Computed values

We ran DFT-r2SCAN on the Σ13 (431)[-111] symmetric tilt grain boundary in bcc W and found that its shortest W-W distance is 2.54 Å.